r²SCAN on HSE06 geometries run on diamond cubic Si in Fd-3m, Tl on Si's site, charge 0, spin 1/2, about C3v symmetry, nucleus: Si with 3 Si at 2.32 to 2.35 Å and 1 Tl at 2.53 Å, 4.14 Å from the atom with the most spin, mean of 3 alike (remark: probably depends on the cell's size; the isotropic part lacks core polarization) finished: ²⁹Si a_iso = -0.27 MHz, anisotropic ²⁹Si hyperfine constant b (A∥ = a + 2b) = -3.07 MHz
r2SCAN run on glassy InGaZnO4, In atom (bonded to 5 O; to 6 O without the defect; 2.37 Å from the defect) at an O vacancy (charge 0; the missing O was bonded to 1 In, 2 Ga and 1 Zn; nearest metals Ga at 1.5 Å, Ga at 1.7 Å, Zn at 2.2 Å, In at 2.4 Å and Ga at 3.5 Å) (remark: such values missed their lab check, which had only other elements; a learned potential made the glass; the sign means little, as η is near 1) finished: C_Q(¹¹⁵In) = -252 MHz, quadrupolar asymmetry parameter η_Q = 0.91
r²SCAN+rVV10 run on SiO2 with an amorphous structure, one HCl molecule, static, min.-energy site, 1 cell, d(center–nearest atom) = 3.31 Å in pristine glass, min. contact d(H···O) = 2.06 Å (remark: a learned potential made the glass) finished: highest harmonic frequency of the guest (host atoms fixed) = 2780 cm^-1, 2nd highest harmonic normal-mode frequency of the gas species with the glass network fixed = 420 cm^-1, 3rd highest harmonic vibrational wavenumber of the guest in the rigid glass = 280 cm^-1, harmonic wavenumber ν̃ of the 4th highest guest mode in a rigid glass matrix = 70 cm^-1, harmonic wavenumber ν̃ of the 5th highest guest mode in a rigid glass matrix = 40 cm^-1, harmonic wavenumber ν̃ of the 6th highest guest mode in a rigid glass matrix = 40 cm^-1
r²SCAN+rVV10 run on SiMe3(NMe2) adsorbed on Ge(100)-(2×1), with one H on each dimer atom, coverage 0.78 × 10¹⁴ cm⁻², molecular state finished: Bader net charge on the adsorbed molecule or its fragments = 0.01 e, vacuum level shift ΔE_vac due to adsorption = -0.22 eV
RPBE//rev-vdW-DF2 run on *Ru(C2H4) → *Ru + *C2H4 on Ru(0001) (remark: this method puts whole depositions too far uphill) finished: ΔE_r (each adsorbed species calculated separately) = 0.02 eV
DD-r²SCAN run on monoclinic HfO2 in P21/c, vanadium (V, which isn't a vacancy) on Hf's site, net spin 0 μB at charge +1 and 1 μB at charge 0 (remark: such values missed their lab check) finished: Franck–Condon relaxation energy in charge state +1 after a vertical transition from charge state 0 = 1.04 eV, S (q = +1, from the q = 0 geometry) = 30, effective mode energy in charge state +1, one-dimensional +1/0 configuration coordinate = 29 meV, Franck–Condon relaxation energy in charge state 0 after a vertical transition from charge state +1 = 1.27 eV, S (q = 0, from the q = +1 geometry) = 39, effective mode energy in charge state 0, one-dimensional +1/0 configuration coordinate = 28 meV
RPBE ΔSCF on r²SCAN+rVV10 geometries run on Cu(111) (clean surface), surface Cu atom (bonded to 9 Cu, and to Si of the adsorbate; level with the adsorbate-free surface's top heavy atom; Cu-Cu 2.49 to 2.58 Å, Cu-adsorbate Si 2.31 Å; one of 2 alike) beside the adsorbed product of the step SiMe3* → SiMe2* + Me* (earlier: SiMe3(NMe2) dissociates at its bond to NMe2), surface coverage 1.14 nm⁻² (remark: its lab check passed, but had no case like this; the product may have lower forms) finished: Cu 2p3/2 XPS peak position on a Fermi-referenced binding-energy scale calibrated with one measured line = 933.06 eV, E_B(Cu 2p3/2) − E_B(substrate Cu 2p3/2) = 0.25 eV
RPBE//rev-vdW-DF2 run on the reaction MoCl* → Mo* + Cl* on Mo/N-terminated β-Mo2N(001) finished: activation barrier relative to the adsorbed reactant = 0.82 eV
r2SCAN run on molybdenite (MoS2) in P6_3/mmc, no. 194, H_i, 2H polytype, experimental lattice constants, charge state -1 (remark: such values missed their lab check, which had only other elements) finished: initial-state S 2p core-level binding-energy shift relative to the perfect crystal, averaged over 2 atoms 4.5 Å from the defect center = -0.43 eV, initial-state S 2p core-level binding-energy shift relative to the perfect crystal, averaged over 2 atoms 5.4 Å from the defect center = -0.37 eV
r²SCAN on r²SCAN+rVV10 geometries run on SiOCN glass (H atomic fraction 11%, model stoichiometry Si40O40N18C10H14), reaction Si-C + H2 → Si-H + H-C of one molecule with one Si-C bond, at one 1.99 Å bond picked for a low transition state, with the attacked Si bonded to 2 O, 1 N and 1 C, and the leaving C to 4 Si at angles of 101°, 109° and 119° to the bond (remark: not checked against measurements; the glass is a bond-switching model) finished: energy of the pre-reaction complex relative to the gas-phase molecule and the bare glass = -0.05 eV
CCSD(T)//ωB97X-D3(BJ) run on dissociative ionization of gas-phase SiH(OSiH3) by electron impact to give Si(OSiH3)⁺ + H + 2e⁻ (remark: not checked against measurements) finished: 0 K thermochemical limit for the reaction = 9.38 eV
PBE0-D3(BJ)/SMD//B3LYP-D4 run on F⁻-induced Si–C bond scission in SiF3–CH3 (low-k SiCOH cluster model) in aqueous solution, no further explicit waters, etchant at 1 mol/L, associative path (remark: this method missed its lab check; the change with temperature is unreliable; rough, as its top isn't a saddle; B3LYP-D4 and ωB97M-V disagree, so the saddle may be misplaced; with so few waters the separated reactants lie too high, so the etchant seems too reactive) finished: decadic logarithm of the Eyring–Polanyi rate per bond in s⁻¹ at 80 °C with etchant at 1 mol dm⁻³ = -23.8
r2SCAN run on amorphous In-Ga-Zn-O (In:Ga:Zn = 4:2:3), O atom (neighbours Ga at 1.89 Å (which has 5 O), In at 2.15 Å (4 O), In at 2.22 Å (6 O); 3.09 Å from the defect) at an O vacancy (charge +1; the missing O was bonded to 1 In, 1 Ga and 1 Zn; nearest metals Ga at 1.7 Å, In at 2.0 Å, Zn at 2.3 Å, In at 3.2 Å and Zn at 3.4 Å) (remark: not checked against measurements; a learned potential made the glass; this form is never the stable one in HSE06) finished: isotropic ¹⁷O hyperfine constant a_iso = -47.7 MHz, ¹⁷O HFC tensor principal value of least magnitude = -31.2 MHz, principal ¹⁷O HFCC (middle in magnitude) = -31.2 MHz, ¹⁷O hyperfine tensor eigenvalue of greatest magnitude = -80.6 MHz
PBE0-D3(BJ) run on gas-phase reaction AuCl(N2) → AuCl + N2 (remark: this method missed its lab check) finished: bond dissociation energy at 298 K (as an enthalpy) = 117.6 kJ/mol, entropy of reaction at 298 K and 1 bar = 142 J/(mol K)
LDA run on zinc blende GaN with As on 8.33% of the anion sites, relaxed lattice, Ga48N44As4 simulation cell (remark: not checked against measurements) finished: cell parameter a = 4.547 Å
ωB97M-V//PBE0-D3(BJ) run on the gas-phase reaction SiMe2Cl2 + HF → SiMe2FCl + HCl finished: reaction enthalpy at 298 K = -45.7 kJ/mol, G(products) − G(reactants) at 298 K and 1 bar = -48 kJ/mol, G(products) − G(reactants) at 500 K and 1 bar = -50 kJ/mol, G(products) − G(reactants) at 700 K and 1 bar = -51 kJ/mol
optB88-vdW//r²SCAN+rVV10 run on amorphous Ta2O5 with 4.7 OH per 100 Å² of surface, reaction O-H* + RuCpEt(CO)2 → O-RuEt(CO)2* + CpH (RuCpEt(CO)2 = dicarbonyl(cyclopentadienyl)(ethyl)ruthenium), simulation cell cross-section 1.27 nm² (remark: not checked against measurements; one patch of a glass that a learned potential made; the slab has a lower form) finished: ΔE_rxn (separated reactants → adsorbed products) = -0.44 eV, E(separated products) − E(separated reactants) = 0.59 eV, desorption energy of the gaseous by-product = 1.03 eV
HSE06 on r²SCAN geometries run on hexagonal ZnO (P63mc) in which Hf substitutes for 2.08% of the Zn (dopant concentration 8.8×10²⁰ cm⁻³), non-SOC calculation, ordered array of neutral impurities, host at its undoped r2SCAN lattice constants (remark: not checked against measurements) finished: rigid-band Fermi level above the CBM of the pristine host at the same electron density = 1.443 eV, g(E_F) of the undoped host in the rigid-band model at equal electron concentration = 2.5e+21 per eV per cm³
rev-vdW-DF2 run on atomic F adlayer on W(110), cell cross-section 1.14 nm^2 finished: work function at a coverage of 0.9 per nm² = 5.08 eV, average QTAIM (Bader) charge per adsorbate at 0.9 nm⁻² = -0.71 e, work function at a coverage of 2.6 per nm² = 5.21 eV, average QTAIM (Bader) charge per adsorbate at 2.6 nm⁻² = -0.70 e, work function at a coverage of 5.3 per nm² = 5.38 eV, average QTAIM (Bader) charge per adsorbate at 5.3 nm⁻² = -0.70 e
r2SCAN run on amorphous gallium zinc oxide with an atomic Ga:Zn ratio of 2:1, Ga atom (bonded to 4 O; 3.72 Å from the defect) at an O vacancy (charge 0; the missing O was bonded to 1 Ga and 2 Zn; nearest metals Zn at 1.3 Å, Ga at 1.8 Å, Zn at 2.8 Å, Ga at 3.0 Å and Zn at 3.1 Å) (remark: such values missed their lab check; a learned potential made the glass; includes a lasting rearrangement of the glass) finished: ⁷¹Ga quadrupole coupling constant (C_Q) = 21.2 MHz, quadrupolar asymmetry parameter η_Q = 0.30
scalar-relativistic r²SCAN run on pair of neutral Mg and Zn atoms in vacuum, spin treatment: unrestricted, state: lowest found finished: N↑ − N↓ at 1.2 Å separation = 2, N↑ − N↓ at 1.3 Å separation = 2, N↑ − N↓ at 1.4 Å separation = 2, N↑ − N↓ at 1.5 Å separation = 2, N↑ − N↓ at 1.6 Å separation = 2, N↑ − N↓ at 1.8 Å separation = 0.00
LC-ωPBE-D3(BJ)/SMD//B3LYP-D4 run on splitting of the SiH2-Si bond by H2O at a (100)-type edge atom of a water-solvated ten-atom silicon cage with dangling bonds saturated by hydrogen, +3 explicit H2O, pure H2O, direct, no adduct (remark: this method missed its lab check; rough, as its top isn't a saddle) finished: Gibbs energy of activation at 25 °C taken as the largest increase from the reactants or any preceding minimum = 144.1 kJ/mol, log₁₀(k_TST/s⁻¹) per bond (pure H₂O, 25 °C) = -12.5
r²SCAN ΔSCF on r²SCAN+rVV10 geometries run on RuAl(110) (clean surface), S atom (in C4H9S; bonded to C, and to 2 Ru of the surface) of reacted BuSH (split into C4H9S (on Ru) and H (on Ru)), surface coverage 1.00 nm⁻² (remark: not checked against measurements; other products may be lower) finished: core-level S 2p3/2 binding-energy shift (relative to S bonded to H and C in gaseous BuSH, after adding the adsorbate-free surface's work function) = -2.03 eV, initial-state part of the S 2p3/2 shift (relative to S bonded to H and C in gaseous BuSH, after adding the adsorbate-free surface's work function) = 1.62 eV, final-state (screening) part of the S 2p3/2 shift (relative to S bonded to H and C in gaseous BuSH, after adding the adsorbate-free surface's work function) = -3.65 eV
r2SCAN run on amorphous indium zinc oxide with an atomic In:Zn ratio of 5:1, In atom (bonded to 6 O; 3.25 Å from the defect) at an O vacancy (charge 0; the missing O was bonded to 3 In; nearest metals In at 1.9 Å, In at 2.5 Å, In at 2.5 Å, In at 3.1 Å and In at 3.3 Å) (remark: not checked against measurements; a learned potential made the glass; it may ionize in a larger cell; with the core hole its sign may differ) finished: In 1s XPS binding energy shift (initial-state approximation) referenced to the mean of all In sites in the defect-free film = 0.46 eV, initial-state In 1s core-level binding energy shift relative to the same atom in the defect-free structure = 0.08 eV
DD-PBE0 on HSE06 geometries run on sinoite (Si2N2O), Zn_Si, charge +1, spin 3/2, about C1 symmetry, nucleus: O with 2 Si at 1.61 to 1.64 Å, 3.57 Å from the atom with the most spin (remark: not fully relaxed) finished: a_iso(¹⁷O) = -5.12 MHz, A_dip(¹⁷O) (A∥ = A_iso + 2A_dip) = -1.45 MHz, ¹⁷O nuclear quadrupole coupling e²Qq/h = -5.15 MHz, Voronoi atomic spin population ρ = 0.024 electrons
a collision-limit estimate on CCSD(T)//PBE0-D3(BJ) run on the gas-phase reaction BMe3(NMe3) → BMe3 + NMe3 (remark: not checked against measurements) finished: log10 of an upper bound on the high-pressure rate constant in s⁻¹ at 200 °C = 11.5, log10 of an upper bound on the high-pressure rate constant in s⁻¹ at 300 °C = 12.9
PBEsol run on zincblende GaN with 2.08% of the cations replaced by Mg and 2.08% of the anions by O, relaxed lattice parameters and positions (zero stress), one Ga47MgN47O SQS, no configurational averaging (remark: not checked against measurements) finished: cell parameter a = 4.502 Å
HSE06 on r²SCAN geometries run on amorphous In-Ga-Zn oxide (In:Ga:Zn = 1:3:6), Zn atom (bonded to 4 O; to 3 O without the defect; 3.46 Å from the defect) at interstitial H (charge +1; as a hydroxyl; nearest metals Zn at 2.5 Å, In at 2.5 Å, Zn at 2.8 Å, In at 2.8 Å and Zn at 2.8 Å) (remark: such values missed their lab check; a learned potential made the glass) finished: ⁶⁷Zn C_Q = 29.4 MHz
r²SCAN + T-matrix run on diamond (C), Y_C, in the q = -1 charge state (remark: not checked against measurements) finished: frequency of resonant phonon scattering = 3.8 THz
harmonic transition-state theory on r²SCAN+rVV10//rev-vdW-DF2 run on reaction MoO(EtCp)* → MoO* + (EtCp)* on Mo(110) (remark: the same calculation in rev-vdW-DF2 missed its lab check on barriers; the saddle has no imaginary mode on a rigid slab) finished: log10 k_fwd (s⁻¹) at 200 °C = 3.0, log10 k_fwd (s⁻¹) at 300 °C = 4.6, log10 k_fwd (s⁻¹) at 400 °C = 5.8, log10 k_b (s⁻¹ per site, unit coverages) at 300 °C = 8.5
r2SCAN run on TaN(001)/a-HfO2/TaN(001) MIM structure, O atom (bonded to 3 Hf at 1.99 to 2.52 Å; 4.1 Å into the amorphous HfO2 from the electrode's outer plane) in a stack (remark: one small model of the interface) finished: topological (Bader) charge of O in the ground state = -1.32 e, on-site electron population difference, core-hole state minus ground state, in bands within ~1 eV of E_F = 0.00
transition-state theory on r²SCAN+rVV10 run on (0001) surface of β-Si3N4 with 6.0 OH and 6.0 NH groups per square nanometre, reaction O-H* + Ru(PhEt)(Et-chd) → O-Ru(Et-chd)(PhEt·H)* (Ru(PhEt)(Et-chd) = (1-ethyl-1,4-cyclohexadiene)(ethylbenzene)ruthenium), lateral cell area 1.50 nm², under 10 Pa of gas (remark: this method missed its lab check on sticking probabilities; a lower path may exist; the slab has a lower form; with estimated vibrations) finished: log10 of the prefactor of the reaction from the adsorbed state in s⁻¹ at 250 °C = 12.5, log10 of the rate constant from the adsorbed state in s⁻¹ at 250 °C = -0.4